Relaxed structures from a DFT study of these cases:
- a C vacancy with added 4 H near the interface of nitrided SiO2 on the polar faces of 4H-SiC
- a C vacancy near the interface of nitrided SiO2 on the polar faces of 4H-SiC

They can include metastable forms and reference structures, such as a clean host or a free molecule. Learned potentials proposed many of the starting structures, and made any amorphous part.

A periodic cell (C82H7N13O62Si122, charge +1, net moment 1 μB), relaxed in r2SCAN:
286
Lattice="11.0972 0 0 -0.4268 11.089 0 -0.4669 -0.38 26.8402" pbc="T T T"
C 7.983 0.702 0.532
C 2.023 2.058 0.704
C 6.341 6.513 0.743
C 3.284 7.286 0.68
C 0.206 7.948 0.673
C 10.127 2.939 0.784
C 1.214 5.057 0.848
N 5.004 1.377 0.908
N 8.373 8.784 0.872
N 5.405 9.565 0.851
N 2.448 10.249 0.928
N 10.541 10.97 0.885
N 7.094 3.607 0.959
N 4.194 4.282 0.958
N 9.248 5.822 0.994
Si 7.103 10.006 1.233
Si 1.574 0.324 1.341
Si 9.726 1.135 1.29
Si 6.68 1.902 1.333
Si 3.756 2.587 1.341
Si 5.028 7.85 1.258
Si 1.992 8.55 1.312
Si 10.044 9.288 1.276
Si 4.139 10.757 1.339
Si 0.762 3.332 1.407
Si 8.775 4.134 1.414
Si 5.842 4.775 1.419
Si 2.945 5.511 1.406
Si -0.161 6.248 1.446
Si 8.049 7.075 1.387
C 1.576 0.377 3.234
C 9.681 1.132 3.198
C 6.709 1.857 3.228
C 3.714 2.589 3.242
C 4.996 7.769 3.18
C 1.992 8.493 3.212
C 10.123 9.237 3.195
C 7.131 10.026 3.168
C 4.144 10.732 3.231
C 0.744 3.334 3.277
C 8.83 4.086 3.287
C 5.856 4.825 3.29
C 2.884 5.557 3.276
C -0.123 6.283 3.3
C 7.981 7.055 3.267
Si 6.701 8.296 3.838
Si 3.713 9.002 3.833
Si 0.719 9.736 3.845
Si 8.838 10.485 3.827
Si 6.282 0.14 3.85
Si 3.287 0.869 3.864
Si 0.295 1.606 3.859
Si 8.406 2.352 3.872
Si 5.425 3.087 3.882
Si 2.453 3.823 3.892
Si 10.545 4.558 3.904
Si 7.556 5.327 3.906
Si 4.584 6.06 3.883
Si 1.589 6.776 3.874
Si 9.69 7.536 3.887
C 3.714 8.999 5.745
C 0.725 9.732 5.747
C 8.838 10.478 5.744
C 6.288 0.139 5.753
C 3.291 0.872 5.764
C 0.292 1.611 5.753
C 8.412 2.35 5.772
C 5.431 3.091 5.78
C 2.447 3.824 5.783
C 10.547 4.564 5.79
C 7.557 5.323 5.794
C 4.58 6.06 5.779
C 1.584 6.769 5.762
C 9.691 7.535 5.782
C 6.7 8.282 5.755
Si 1.571 0.378 6.346
Si 9.688 1.11 6.377
Si 6.709 1.859 6.397
Si 3.728 2.594 6.397
Si 0.734 3.332 6.391
Si 8.832 4.082 6.391
Si 5.852 4.821 6.405
Si 2.875 5.551 6.382
Si -0.129 6.297 6.388
Si 7.981 7.049 6.4
Si 5.002 7.784 6.385
Si 2.002 8.487 6.351
Si 10.119 9.257 6.392
Si 7.132 9.998 6.387
Si 4.159 10.732 6.356
C 1.57 0.375 8.228
C 2 8.469 8.242
C 9.691 1.106 8.266
C 6.708 1.863 8.297
C 3.733 2.598 8.292
C 0.737 3.331 8.284
C 8.828 4.088 8.272
C 5.848 4.822 8.306
C 2.876 5.546 8.273
C -0.132 6.302 8.277
C 7.986 7.048 8.304
C 5.003 7.78 8.29
C 10.124 9.261 8.304
C 7.128 9.997 8.296
C 4.164 10.735 8.253
Si 2.434 10.217 8.717
Si -0.114 -0.099 8.925
Si 7.988 0.634 8.925
Si 5.004 1.366 8.93
Si 2.034 2.07 8.881
Si 10.093 2.839 8.859
Si 7.133 3.593 8.927
Si 4.145 4.324 8.938
Si 1.162 5.089 8.878
Si 9.267 5.802 8.921
Si 6.28 6.546 8.929
Si 3.299 7.26 8.867
Si 0.294 8.014 8.922
Si 8.412 8.776 8.931
Si 5.418 9.504 8.926
H 2.453 10.082 10.166
C 10.085 2.847 10.716
C -0.126 -0.075 10.843
C 7.984 0.646 10.833
C 5.028 1.404 10.839
C 2.041 2.067 10.757
C 7.142 3.611 10.83
C 1.164 5.115 10.753
C 9.264 5.797 10.832
C 6.297 6.545 10.835
C 3.344 7.265 10.804
C 8.402 8.789 10.837
C 4.138 4.355 10.862
C 0.224 7.982 10.852
H 3.183 8.441 10.878
C 5.392 9.501 10.853
Si 0.726 3.34 11.163
Si 9.695 1.163 11.444
Si 8.861 4.07 11.443
Si 8.003 7.051 11.444
H 3.159 -0.055 11.457
Si 6.719 1.899 11.455
Si 3.707 2.609 11.475
Si 5.869 4.827 11.485
Si 2.82 5.538 11.519
Si -0.147 6.249 11.499
Si 5.062 7.748 11.516
Si 10.091 9.302 11.487
Si 7.121 10.021 11.469
Si 1.502 0.482 11.638
H 1.529 9.993 11.557
Si 4.242 10.812 11.59
Si 1.753 8.477 11.704
C 0.733 3.33 12.893
C 9.726 1.184 13.347
C 6.691 1.892 13.331
C 8.003 7.066 13.311
C 3.691 2.613 13.391
C 8.9 4.059 13.364
C 5.906 4.838 13.398
C 2.824 5.513 13.444
C 4.973 7.726 13.423
C 10.122 9.321 13.407
C 7.12 10.019 13.362
C -0.131 6.254 13.459
C 1.955 8.442 13.504
C 4.172 10.719 13.459
C 1.576 0.443 13.603
Si 8.41 2.372 13.949
Si 2.212 3.738 13.909
Si -0.381 4.393 13.917
Si 7.663 5.338 13.938
Si 6.287 0.174 14.014
Si 0.342 1.866 13.96
Si 5.431 3.136 14.013
Si 9.677 7.588 13.984
Si 6.712 8.272 13.991
Si 3.699 8.98 13.983
Si 8.813 10.569 13.969
Si 3.345 0.904 14.076
Si 4.558 5.963 14.071
Si 1.553 6.696 14.164
Si 0.703 9.756 14.161
C 0.725 3.34 15.221
H 6.707 8.261 15.471
O 8.419 2.213 15.588
O 7.945 5.461 15.551
O 3.495 8.907 15.603
O 8.579 10.759 15.603
N 6.341 0.438 15.745
O 3.663 0.996 15.692
O 4.549 5.691 15.706
N 9.508 7.777 15.693
N 5.393 3.125 15.77
N 1.623 6.761 15.923
N 0.739 9.415 15.888
Si 7.964 0.781 16.241
Si 5.091 1.492 16.343
H 0.711 3.327 16.31
Si 2.138 8.406 16.351
Si 8.976 6.322 16.459
O 10.338 5.437 16.734
Si 5.011 4.512 16.756
Si -0.632 8.766 16.754
Si 0.592 6.235 17.236
O 6.12 5.19 17.73
O 7.967 0.894 17.815
O 3.905 3.941 17.836
O 8.21 6.792 17.768
O 0.016 7.67 17.77
O 2.603 8.379 17.871
O 9.736 9.685 17.862
O 4.949 1.555 17.954
Si 6.867 6.366 18.55
O 1.152 5.636 18.648
O 5.946 7.69 18.701
O 0.29 0.643 18.829
Si 4.001 2.611 18.78
O 2.531 1.978 18.97
Si 10.011 10.475 19.246
Si 7.633 0.401 19.314
O 6.041 10.354 19.333
Si 2.476 8.844 19.402
O 2.075 10.409 19.372
Si 1.731 0.732 19.576
O 9.014 -0.224 19.834
Si 5.544 8.852 19.761
O 7.433 5.82 19.95
O 3.957 8.793 20.033
O 10.14 6.226 20.137
Si 0.681 6.368 20.064
O 1.44 7.824 20.132
O 7.405 1.75 20.165
O 4.621 2.856 20.239
O -0.369 9.8 20.569
Si 8.801 5.533 20.773
O 8.922 3.907 20.889
O 6.254 8.451 21.148
O 1.425 0.857 21.175
Si 7.918 2.722 21.37
O 1.192 5.625 21.41
Si 5.122 2.635 21.758
Si 0.215 10.668 21.837
O 6.546 3.393 21.937
O 5.419 1.083 22.146
O 8.568 6.165 22.229
O 7.583 10.442 22.175
O 8.661 1.845 22.515
Si 6.603 9.214 22.515
O 10.528 0.042 22.775
O 3.973 3.133 22.762
O 1.267 9.896 22.798
Si 8.976 0.333 23.009
Si 1.29 5.778 23.011
O 5.288 9.81 23.234
O 2.349 6.922 23.437
Si 5.269 0.241 23.522
Si 7.719 6.625 23.502
O 7.327 8.179 23.478
O 1.819 4.377 23.587
O 6.388 5.715 23.656
O -0.107 6.139 23.726
O 3.711 0.232 23.872
Si 3.18 3.665 24.053
Si 2.035 10.355 24.157
O 8.634 0.013 24.578
O 4.588 7.321 24.707
O 6.14 0.865 24.761
O 4.199 4.681 24.793
Si 5.295 5.863 24.825
O 8.624 6.535 24.819
Si 2.99 7.525 24.784
O 2.573 9.059 24.935
O 1.496 0.126 25.121
O 2.652 2.527 25.076
Si 10.117 6.053 25.085
O -0.058 2.159 25.194
O 8.26 2.373 25.34
O 9.98 4.47 25.449
Si 7.597 0.868 25.499
Si 1.417 1.649 25.667
Si 9.729 2.912 25.802
O 2.515 6.697 26.108
O -0.289 7.145 26.108
O 6.142 5.858 26.198
H 0.791 4.683 26.598

A periodic cell (C82H7N13O62Si122, charge +2), relaxed in r2SCAN:
286
Lattice="11.0972 0 0 -0.4268 11.089 0 -0.4669 -0.38 26.8402" pbc="T T T"
C 8.005 0.716 0.537
C 2.044 2.071 0.709
C 6.364 6.529 0.745
C 3.306 7.3 0.682
C 0.229 7.963 0.679
C 10.149 2.952 0.789
N 5.028 1.395 0.915
C 1.237 5.072 0.86
N 8.401 8.8 0.878
N 5.43 9.582 0.856
N 2.474 10.265 0.937
N 10.565 10.984 0.893
N 7.119 3.626 0.965
N 4.216 4.301 0.967
N 9.276 5.839 1.005
Si 7.13 10.023 1.23
Si 1.598 0.339 1.343
Si 9.749 1.15 1.29
Si 6.706 1.921 1.331
Si 3.778 2.605 1.339
Si 5.051 7.866 1.253
Si 2.016 8.565 1.312
Si 10.07 9.303 1.28
Si 4.164 10.775 1.337
Si 0.783 3.345 1.41
Si 8.802 4.151 1.416
Si 5.866 4.794 1.421
Si 2.967 5.53 1.411
Si 8.074 7.091 1.386
Si -0.133 6.265 1.456
C 1.602 0.392 3.243
C 9.71 1.148 3.206
C 6.739 1.878 3.228
C 3.737 2.61 3.246
C 5.021 7.786 3.183
C 2.018 8.513 3.221
C 10.153 9.254 3.206
C 7.161 10.041 3.17
C 4.172 10.75 3.235
C 0.768 3.35 3.286
C 8.858 4.106 3.293
C 5.882 4.844 3.295
C 2.906 5.58 3.288
C -0.093 6.304 3.316
C 8.008 7.072 3.272
Si 6.316 0.159 3.838
Si 6.726 8.312 3.836
Si 3.74 9.019 3.829
Si 8.868 10.502 3.827
Si 3.313 0.889 3.858
Si 0.324 1.622 3.865
Si 8.437 2.372 3.869
Si 5.452 3.106 3.877
Si 2.475 3.846 3.892
Si 10.573 4.579 3.911
Si 7.583 5.345 3.906
Si 4.608 6.077 3.884
Si 1.617 6.803 3.89
Si 9.716 7.555 3.894
Si 0.748 9.753 3.853
C 6.334 0.162 5.741
C 8.874 10.495 5.749
C 3.321 0.893 5.763
C 0.327 1.628 5.774
C 8.451 2.372 5.773
C 5.458 3.11 5.778
C 2.468 3.853 5.785
C 10.579 4.592 5.803
C 7.584 5.341 5.798
C 4.604 6.075 5.783
C 1.617 6.809 5.799
C 9.718 7.556 5.795
C 6.724 8.296 5.76
C 3.748 9.021 5.752
C 0.76 9.753 5.771
Si 4.206 10.759 6.312
Si 1.609 0.395 6.351
Si 9.719 1.126 6.38
Si 6.747 1.885 6.379
Si 3.748 2.625 6.38
Si 0.761 3.356 6.398
Si 8.864 4.106 6.392
Si 5.878 4.84 6.402
Si 2.902 5.575 6.399
Si -0.1 6.325 6.407
Si 8.006 7.064 6.403
Si 5.024 7.79 6.387
Si 2.047 8.527 6.379
Si 10.15 9.274 6.402
Si 7.168 10.012 6.372
C 4.233 10.769 8.21
C 1.618 0.39 8.281
C 9.723 1.117 8.276
C 6.749 1.891 8.277
C 3.742 2.628 8.269
C 0.756 3.351 8.296
C 8.859 4.114 8.275
C 5.868 4.838 8.306
C 2.894 5.572 8.29
C -0.096 6.34 8.301
C 8.009 7.06 8.312
C 5.017 7.78 8.298
C 2.061 8.535 8.347
C 10.16 9.28 8.321
C 7.167 10.005 8.286
Si 2.531 10.284 8.665
Si -0.089 -0.088 8.945
Si 8.009 0.644 8.909
Si 5.037 1.424 8.864
Si 2.053 2.107 8.892
Si 10.109 2.856 8.865
Si 7.163 3.622 8.918
Si 4.163 4.343 8.938
Si 1.183 5.107 8.896
Si 9.299 5.827 8.932
Si 6.301 6.557 8.935
Si 8.449 8.78 8.93
Si 5.459 9.496 8.859
Si 3.326 7.264 8.96
Si 0.333 8.051 8.968
H 3.033 10.616 10.183
C 5.029 1.562 10.745
C 10.072 2.845 10.723
C 7.963 0.628 10.819
C 2.034 2.096 10.773
C 7.164 3.635 10.82
C 1.162 5.109 10.771
C 9.295 5.824 10.845
C 6.295 6.555 10.846
C 8.456 8.775 10.835
C 5.407 9.431 10.786
C -0.122 -0.069 10.872
C 4.155 4.33 10.858
C 3.315 7.149 10.873
C 0.344 8.058 10.892
H 5.246 10.463 11.134
Si 0.701 3.361 11.183
H 4.791 0.637 11.26
Si 6.725 1.931 11.428
Si 9.664 1.167 11.455
Si 3.692 2.649 11.475
Si 8.871 4.089 11.452
Si 5.868 4.823 11.487
Si 2.846 5.477 11.518
Si -0.111 6.284 11.523
Si 8.007 7.048 11.457
Si 4.98 7.673 11.543
Si 10.151 9.293 11.52
Si 7.191 9.981 11.459
Si 2.05 8.271 11.649
Si 3.47 10.061 11.608
H 1.921 10.583 11.598
Si 1.378 0.63 11.723
C 0.686 3.306 12.914
C 6.628 1.873 13.285
C 7.974 7.052 13.319
C 7.057 9.992 13.319
C 3.985 10.645 13.338
C 9.666 1.17 13.355
C 3.65 2.591 13.38
C 8.861 4.041 13.374
C 5.877 4.818 13.4
C 10.081 9.305 13.423
C 2.794 5.473 13.464
C -0.161 6.238 13.473
C 4.937 7.701 13.451
C 1.915 8.399 13.507
C 1.476 0.454 13.643
Si 6.179 0.145 13.891
Si 8.343 2.348 13.944
Si 2.168 3.719 13.929
Si 10.672 4.386 13.933
Si 3.249 0.891 14.049
Si 0.263 1.869 14.014
Si 5.385 3.115 14.006
Si 7.629 5.323 13.951
Si 9.645 7.569 14.002
Si 6.676 8.25 13.994
Si 3.629 8.905 14.048
Si 8.756 10.547 13.964
Si 4.523 5.925 14.092
Si 1.518 6.668 14.187
Si 0.665 9.715 14.167
C 0.672 3.338 15.246
H 6.69 8.28 15.471
N 6.22 0.376 15.633
O 3.589 0.951 15.649
O 8.309 2.159 15.574
O 7.909 5.447 15.559
O 8.482 10.71 15.585
O 4.535 5.661 15.722
N 9.472 7.758 15.704
O 3.471 8.881 15.659
N 5.344 3.084 15.757
N 1.591 6.729 15.942
N 0.712 9.384 15.892
Si 7.837 0.715 16.195
Si 5.014 1.447 16.304
H 0.655 3.331 16.335
Si 2.097 8.372 16.389
Si 8.934 6.308 16.48
Si 4.991 4.474 16.769
O 10.295 5.42 16.751
Si 10.433 8.745 16.764
Si 0.554 6.208 17.258
O 6.1 5.149 17.741
O 7.79 0.815 17.764
O 3.882 3.899 17.834
O 8.155 6.788 17.775
O -0.018 7.65 17.777
O 4.882 1.493 17.913
O 2.561 8.341 17.904
O 9.704 9.674 17.855
Si 6.823 6.339 18.572
O 1.123 5.614 18.663
O 5.882 7.647 18.734
O 0.249 0.63 18.82
Si 3.963 2.56 18.768
O 2.484 1.951 18.942
Si 9.966 10.47 19.242
Si 7.552 0.367 19.299
Si 2.425 8.82 19.434
O 5.972 10.312 19.369
O 2.03 10.385 19.374
Si 1.689 0.713 19.569
O 8.957 -0.222 19.784
Si 5.485 8.809 19.801
O 7.405 5.801 19.966
O 7.354 1.734 20.128
O 10.11 6.194 20.138
Si 0.648 6.34 20.084
O 3.898 8.756 20.076
O 4.587 2.781 20.224
O 1.378 7.808 20.154
O -0.424 9.809 20.578
Si 8.777 5.498 20.779
O 8.896 3.871 20.861
O 1.396 0.854 21.166
O 6.202 8.414 21.184
Si 7.877 2.698 21.338
O 1.172 5.598 21.423
Si 5.097 2.612 21.75
Si 0.186 10.672 21.841
O 6.513 3.388 21.898
O 5.419 1.073 22.166
O 8.569 6.115 22.245
O 7.598 10.394 22.15
O 8.604 1.817 22.489
Si 6.601 9.19 22.53
O 3.951 3.129 22.747
O 10.513 0.061 22.787
O 1.245 9.902 22.798
Si 8.95 0.316 22.992
Si 1.288 5.767 23.021
O 5.317 9.814 23.281
O 2.362 6.903 23.435
Si 5.27 0.24 23.547
Si 7.725 6.6 23.512
O 7.337 8.154 23.482
O 1.809 4.368 23.611
O 6.392 5.693 23.666
O -0.101 6.153 23.738
O 3.709 0.215 23.877
Si 3.18 3.66 24.052
Si 2.025 10.347 24.156
O 8.601 0.004 24.561
O 4.594 7.315 24.711
O 6.126 0.888 24.787
O 4.202 4.673 24.793
Si 5.297 5.855 24.828
O 8.627 6.523 24.834
Si 2.995 7.517 24.779
O 2.559 9.045 24.929
O 1.5 0.118 25.136
O 2.671 2.516 25.079
Si 10.126 6.059 25.096
O -0.042 2.159 25.201
O 8.282 2.374 25.34
Si 7.599 0.878 25.495
O 10.005 4.475 25.465
Si 1.432 1.647 25.668
Si 9.748 2.916 25.803
O 2.527 6.697 26.116
O -0.28 7.155 26.119
O 6.147 5.855 26.202
H 0.812 4.7 26.609

A periodic cell (C82H7N13O62Si122, charge +3, net moment 1 μB), relaxed in r2SCAN:
286
Lattice="11.0972 0 0 -0.4268 11.089 0 -0.4669 -0.38 26.8402" pbc="T T T"
C 8.003 0.721 0.53
C 3.286 7.27 0.639
C 0.247 7.938 0.65
C 2.039 2.073 0.706
C 6.342 6.526 0.731
C 10.143 2.955 0.783
N 5.026 1.398 0.912
C 1.228 5.061 0.853
N 8.409 8.802 0.879
N 5.428 9.591 0.852
N 2.476 10.277 0.933
N 10.565 10.986 0.892
N 7.112 3.63 0.958
N 4.208 4.295 0.963
N 9.265 5.844 1
Si 7.133 10.037 1.225
Si 1.595 0.352 1.343
Si 9.741 1.157 1.286
Si 6.703 1.923 1.328
Si 3.771 2.6 1.339
Si 5.055 7.897 1.268
Si 2.021 8.606 1.323
Si 10.071 9.321 1.284
Si 4.167 10.791 1.341
Si 0.775 3.337 1.41
Si 8.794 4.148 1.415
Si 5.854 4.785 1.423
Si 2.955 5.502 1.415
Si 8.075 7.1 1.393
Si -0.14 6.246 1.457
C 1.602 0.393 3.239
C 9.71 1.148 3.2
C 6.737 1.88 3.223
C 3.734 2.61 3.243
C 5.012 7.786 3.174
C 2.024 8.509 3.207
C 10.158 9.248 3.2
C 7.16 10.041 3.163
C 4.172 10.754 3.233
C 0.764 3.349 3.283
C 8.855 4.107 3.288
C 5.876 4.844 3.29
C 2.901 5.577 3.282
C -0.097 6.303 3.309
C 7.999 7.072 3.269
Si 6.316 0.164 3.84
Si 6.726 8.317 3.841
Si 3.742 9.029 3.84
Si 8.865 10.506 3.826
Si 3.312 0.893 3.863
Si 0.321 1.623 3.868
Si 8.434 2.373 3.871
Si 5.448 3.105 3.88
Si 2.471 3.841 3.896
Si 10.569 4.575 3.913
Si 7.578 5.341 3.909
Si 4.603 6.073 3.886
Si 1.614 6.798 3.891
Si 9.714 7.551 3.897
Si 0.748 9.761 3.857
C 6.333 0.162 5.737
C 3.746 9.021 5.749
C 8.874 10.493 5.743
C 3.32 0.893 5.761
C 0.326 1.626 5.77
C 8.449 2.371 5.769
C 5.456 3.109 5.775
C 2.466 3.852 5.782
C 10.576 4.591 5.799
C 7.581 5.34 5.794
C 4.601 6.075 5.778
C 1.614 6.809 5.792
C 9.714 7.554 5.79
C 6.72 8.296 5.756
C 0.76 9.75 5.766
Si 4.205 10.761 6.318
Si 1.609 0.396 6.356
Si 9.718 1.126 6.382
Si 6.746 1.885 6.382
Si 3.746 2.625 6.384
Si 0.759 3.356 6.401
Si 8.862 4.105 6.395
Si 5.875 4.838 6.406
Si 2.899 5.574 6.402
Si -0.102 6.323 6.41
Si 8.004 7.061 6.407
Si 5.021 7.788 6.391
Si 2.045 8.524 6.386
Si 10.149 9.272 6.405
Si 7.166 10.011 6.375
C 4.233 10.768 8.206
C 1.616 0.388 8.275
C 9.721 1.115 8.273
C 6.748 1.89 8.275
C 3.741 2.627 8.268
C 0.754 3.35 8.292
C 8.857 4.113 8.273
C 5.867 4.837 8.304
C 2.893 5.572 8.287
C -0.097 6.339 8.298
C 8.007 7.059 8.309
C 5.015 7.78 8.296
C 2.06 8.533 8.339
C 10.16 9.279 8.317
C 7.166 10.004 8.283
Si 2.531 10.283 8.673
Si -0.089 -0.089 8.947
Si 8.008 0.643 8.912
Si 5.035 1.422 8.866
Si 2.051 2.106 8.894
Si 10.108 2.855 8.866
Si 7.161 3.62 8.921
Si 4.162 4.342 8.941
Si 1.181 5.106 8.898
Si 9.298 5.825 8.934
Si 6.3 6.556 8.938
Si 8.448 8.779 8.931
Si 5.456 9.496 8.861
Si 3.324 7.263 8.963
Si 0.333 8.05 8.97
H 3.009 10.583 10.173
C 5.025 1.558 10.744
C 10.071 2.844 10.721
C 7.963 0.626 10.818
C 2.032 2.098 10.77
C 7.161 3.632 10.819
C 1.161 5.109 10.77
C 9.294 5.822 10.843
C 6.295 6.555 10.844
C 8.456 8.774 10.834
C 5.401 9.434 10.785
C -0.118 -0.07 10.871
C 4.154 4.33 10.856
C 3.315 7.15 10.871
C 0.344 8.059 10.89
H 5.257 10.471 11.13
Si 0.7 3.362 11.184
H 4.772 0.635 11.257
Si 6.723 1.927 11.432
Si 9.666 1.166 11.457
Si 3.69 2.649 11.477
Si 8.869 4.087 11.455
Si 5.867 4.822 11.49
Si 2.845 5.477 11.52
Si -0.112 6.284 11.525
Si 8.007 7.047 11.459
Si 4.98 7.671 11.547
Si 10.152 9.293 11.524
Si 7.193 9.98 11.464
Si 3.482 10.053 11.621
H 1.95 10.614 11.597
Si 1.379 0.633 11.727
Si 2.05 8.271 11.654
C 0.686 3.304 12.914
C 6.628 1.871 13.286
C 7.975 7.05 13.319
C 7.058 9.99 13.321
C 3.991 10.643 13.345
C 9.667 1.169 13.355
C 3.651 2.589 13.38
C 8.861 4.04 13.373
C 5.877 4.816 13.399
C 10.082 9.303 13.424
C 2.794 5.472 13.463
C -0.16 6.237 13.471
C 4.937 7.699 13.451
C 1.916 8.398 13.509
C 1.478 0.452 13.645
Si 6.182 0.144 13.898
Si 8.344 2.347 13.945
Si 2.168 3.717 13.93
Si 10.672 4.384 13.934
Si 0.264 1.867 14.016
Si 5.385 3.114 14.009
Si 7.628 5.322 13.952
Si 9.645 7.567 14.004
Si 6.677 8.248 13.997
Si 8.758 10.545 13.967
Si 3.251 0.889 14.053
Si 4.524 5.923 14.094
Si 3.63 8.902 14.054
Si 1.518 6.666 14.187
Si 0.666 9.713 14.171
C 0.673 3.337 15.246
H 6.689 8.277 15.473
N 6.225 0.376 15.638
O 8.313 2.159 15.575
O 7.905 5.445 15.56
O 8.486 10.71 15.586
O 3.592 0.952 15.652
O 4.538 5.661 15.722
N 9.47 7.754 15.705
O 3.472 8.878 15.663
N 5.346 3.085 15.758
N 1.592 6.726 15.94
N 0.712 9.38 15.895
Si 7.842 0.716 16.199
Si 5.018 1.448 16.308
H 0.657 3.33 16.334
Si 2.097 8.368 16.392
Si 8.934 6.303 16.48
O 10.296 5.414 16.744
Si 4.992 4.475 16.772
Si 10.432 8.741 16.767
Si 0.553 6.203 17.253
O 6.1 5.148 17.748
O 7.798 0.817 17.768
O 3.881 3.9 17.834
O 8.162 6.776 17.781
O -0.017 7.644 17.778
O 4.886 1.495 17.917
O 2.563 8.329 17.906
O 9.701 9.669 17.857
Si 6.826 6.338 18.576
O 1.122 5.607 18.658
O 5.889 7.65 18.733
O 0.252 0.626 18.823
Si 3.964 2.562 18.767
O 2.488 1.948 18.948
Si 9.966 10.467 19.242
Si 7.557 0.369 19.301
Si 2.43 8.815 19.432
O 5.977 10.314 19.376
O 2.03 10.379 19.372
Si 1.693 0.708 19.567
O 8.961 -0.219 19.792
Si 5.489 8.81 19.798
O 7.405 5.812 19.979
O 7.356 1.735 20.135
O 10.115 6.199 20.145
Si 0.652 6.338 20.073
O 3.903 8.755 20.078
O 4.589 2.79 20.225
O 1.386 7.802 20.16
O -0.425 9.799 20.577
Si 8.78 5.505 20.779
O 8.898 3.879 20.869
O 1.402 0.843 21.169
O 6.202 8.413 21.186
Si 7.883 2.7 21.339
O 1.179 5.585 21.412
Si 5.102 2.611 21.744
Si 0.185 10.664 21.834
O 6.518 3.383 21.91
O 5.405 1.069 22.163
O 7.586 10.406 22.157
O 8.585 6.121 22.255
O 8.615 1.824 22.493
Si 6.595 9.196 22.526
O 10.515 0.052 22.788
O 3.963 3.134 22.753
O 1.241 9.893 22.803
Si 8.955 0.321 22.987
Si 1.302 5.761 23.001
O 5.308 9.809 23.285
O 2.375 6.901 23.42
Si 5.265 0.237 23.542
Si 7.739 6.62 23.51
O 7.333 8.166 23.488
O 1.819 4.375 23.622
O 6.413 5.701 23.681
O -0.077 6.163 23.738
O 3.707 0.208 23.895
Si 3.189 3.657 24.053
Si 2.014 10.351 24.154
O 8.611 0.014 24.563
O 4.591 7.314 24.735
Si 2.998 7.534 24.749
O 6.124 0.889 24.783
O 4.206 4.678 24.805
Si 5.303 5.853 24.822
O 8.649 6.558 24.839
O 2.534 9.041 24.943
O 1.492 0.12 25.14
O 2.675 2.519 25.085
Si 10.136 6.055 25.073
O -0.041 2.171 25.198
O 8.274 2.386 25.339
Si 7.597 0.885 25.481
O 10.003 4.484 25.465
Si 1.431 1.651 25.662
Si 9.744 2.919 25.795
O 2.534 6.693 26.116
O -0.249 7.179 26.111
O 6.146 5.878 26.21
H 0.805 4.68 26.602
